## As2 Hf1 O8 Sr1 (C2/m), (101) facet
r²SCAN results
surface energy γ: 0.6 J/m²

## In4Al2S9 (P21)
r2SCAN+rVV10 results
crystallographic density Dx: 3.90 g/cm³
E_hull (compound itself excluded from the hull): 8 meV atom⁻¹
cohesive energy: 3.98 eV/atom

## ordered Bi2Se1.5S1.5 (Pmc2_1)
HSE06 results
calculated E_gap: 1.7 eV

## Ca1 Sn1 Te2 (I4_1/amd)
r2SCAN+rVV10 results
volume: 32 Å^3/atom

## CaMnHfO4 (Pmc21)
r2SCAN+U results
modulus of rigidity (G): 69 GPa
Young's modulus: 179 GPa

## Fe1 Li3 Ni1 O8 Sc3 (R-3m)
r2SCAN+U results
modulus of rigidity (G): 79 GPa
Young's modulus: 197 GPa

## ordered Hf0.25Zr0.75C (Cmmm)
r²SCAN results
formation enthalpy: -1.0 eV/atom

## tricalcium phosphate (Ca3(PO4)2) (P2_1/c)
HSE06 results
calculated E_gap: 6.9 eV

## O9 Pr2 Ti3 (Imma)
r²SCAN results
crystallographic density Dx: 5.46 g/cm³
E_hull (compound itself excluded from the hull): 33 meV atom⁻¹

## Ge5 N18 Ti10 (Cm)
r²SCAN results
bulk modulus B: 113 GPa

## Hf13 N24 Y10 (P-3m1)
r²SCAN results
average surface energy of the equilibrium crystal shape: 1.04 J/m²
Wulff area fraction of the main facet family: 68 %
ECS flatness: 3.94
elongation of the Wulff shape: 1
equilibrium crystal shape (ECS) sphericity Ψ: 0.66
energy of formation for a particle 5 nanometres in size: -1.795 eV/atom

## calcium perrhenate (CaRe2O8) (I-4), (112) facet
r²SCAN results
surface energy γ: 0.2 J/m²